{"compound": "Cd₂InLiTe₄", "space_group": "I-42m", "method": "GGA-PBEsol", "average volume per atom [Å^3/atom]": 33.3}